Compound; Symmetry; System; Theory; Remark; Result
CH₃NC(ads) → CH₂NC(ads) + H(ads) on RhAl(110) with mixed Al/Rh termination; -; -; harmonic transition-state theory on RPBE//rev-vdW-DF2; the barrier may be too low, as DFT didn't follow the whole path; "log10 of the forward rate constant in s⁻¹ (200 °C) -3.9; log10 of the forward rate constant in s⁻¹ (300 °C) -1.1; log10 of the forward rate constant in s⁻¹ (400 °C) 0.8; log10 of the backward rate constant in s⁻¹ (300 °C, per site at unit coverages) 8.8"
bare Si(100) slab with p(2×2) dimer buckling; -; C atom (bonded to O and S, and to Si of the surface) of intact adsorbed COS, coverage 0.85 per nm²; PBEsol ΔSCF on r2SCAN+rVV10 geometries; "not checked against measurements; partly dissociated, with a bond stretched by over 18%; less sure, as electrons probably drifted into a level that the hole pulls down"; core-level C 1s binding-energy shift (relative to C bonded to O and S in gaseous COS) -3.90 eV
adsorbed CF₄ on β-Si₃N₄(0001) with surface densities of 6.0 nm⁻² OH and 6.0 nm⁻² NH; -; coverage 0.67 per nm², intact; r2SCAN+rVV10; "not checked against measurements; the surface is metastable, as it has a lower form"; adsorption energy (negative if bound) -0.29 eV
RuSi; Pm-3m; cleavage on the (100) plane, cut between atomic planes 1.46 Å apart, with Ru outermost on one side and Si on the other; r2SCAN; -; "density of broken bonds 70.7 per nm²; longitudinal elastic stiffness along the plane's normal 543 GPa"
vacancy-compensated Zn-doped Hf₀.₅Zr₀.₅O₂ (monoclinic, P21/c) with 9.38% Zn on cation sites and 4.69% vacancies on O sites; -; stress-free, one quasi-random Zr15Hf14Zn3O61 cell; r2SCAN+rVV10; -; "mean static permittivity (at fixed strain) 18.3; lowest principal static permittivity (at fixed strain) 15.9; middle principal static permittivity (at fixed strain) 19.1; highest principal static permittivity (at fixed strain) 19.8"
amorphous In-Ga-Zn oxide (In:Ga:Zn = 2:1:3); -; "O atom (bonded to 3 Zn; 3.31 Å from the defect) at an O vacancy holding one H (charge -1; as H on metal; the missing O was bonded to 1 In, 2 Ga and 1 Zn; nearest metals Ga at 1.3 Å, In at 1.7 Å, Zn at 2.7 Å, Ga at 3.1 Å and Zn at 3.3 Å)"; HSE06 on r2SCAN geometries; "such values missed their lab check; a learned potential made the glass; metals trap two of the electrons, and in HSE06 such forms are almost never as stable as charge +1; the sign means little, as η is near 1"; quadrupole coupling C_Q of ¹⁷O 2.28 MHz
hydrogen interstitial (H_i) in a-InGaZnO₄ quenched at a rate of 3 K/ps; -; 168-atom sample no. 6; DD-PBE0 + transition-state theory with r2SCAN prefactors; "a learned potential made the glass; the activation energy is too high, to judge by measurements"; "log10 of the defect's diffusivity in cm²/s (charge +1, at 100 °C) -22.1; log10 of the defect's diffusivity in cm²/s (charge +1, at 200 °C) -17.6; log10 of the defect's diffusivity in cm²/s (charge +1, at 300 °C) -14.6; log10 of the defect's diffusivity in cm²/s (charge +1, at 400 °C) -12.5"
zinc-blende-type GaN alloyed with Ca and Zr at cation fractions of 12.5% and 12.5%, respectively; -; stress-free, one quasi-random Ga36Ca6Zr6N48 cell; HSE06 on r2SCAN+rVV10 geometries; not checked against measurements; "highest filled level relative to the wurtzite phase's (aligned at the anions) -0.24 eV; lowest empty level relative to the wurtzite phase's (aligned at the anions) -0.10 eV"